DFT results

SrCuAs in P-6m2 by r²SCAN -> ΔHf -0.92 eV per atom
gadolinite (Y2Be2FeSi2O10) by r2SCAN+U -> ΔHf -3.25 eV per atom
Ti2Rh3Ge in Cmmm by r²SCAN -> ΔHf -0.74 eV per atom
Ra2LaWO6 in R-3m by r2SCAN+U -> ΔHf -3.00 eV per atom
Mg3Si6P8 in P4332 by r²SCAN -> ΔHf -0.41 eV per atom
Li2CuZnF8 in Cmmm by r²SCAN -> ΔHf -2.26 eV per atom
Sc3Pt2Si4 in C2/m by r²SCAN -> ΔHf -1.02 eV per atom
NiAu3Zn in Cmcm by r²SCAN -> ΔHf -0.08 eV per atom
Ba3Ag8Zn3 in Immm by r²SCAN -> ΔHf -0.17 eV per atom
K2Eu2BiSb in P4mm by r2SCAN+rVV10 -> ΔHf -0.84 eV per atom
Li2Pd3O4 in Immm by r²SCAN -> ΔHf -1.05 eV per atom
C8H8O2Se in P-1 by r2SCAN+rVV10 -> ΔHf -0.18 eV per atom
TaNb3Cr8 in P3m1 by r²SCAN -> ΔHf 0.14 eV per atom
Mg4In10Ga in I4/m by r²SCAN -> ΔHf -0.01 eV per atom
CsCuH2 in R-3m by r²SCAN -> ΔHf -0.13 eV per atom
Ca2AlNbO6 in I4/m by r²SCAN -> ΔHf -3.27 eV per atom